Computed values

Within B1WC, SO2 (Aea2) is found to have a calculated Eg of 4.41 eV.
trigonal Hf2TaNbS8 (#156) was studied in rVV10 (remark: without LO-TO splitting), where its top zone-centre optical mode equals 357 cm^-1.
Within MACE-MPA-0 (machine-learned potential), 4H hexagonal elemental silver (-1% uniaxial strain along [11-20]) is found to have a total energy per atom referenced to zero strain of 0.453 meV per atom and a stress along the uniaxial loading direction (positive for tension) of -0.825 GPa.
CsScTe2 (Ama2) was studied in PBEsol, where its Debye temperature derived from elastic moduli equals 85.34 K.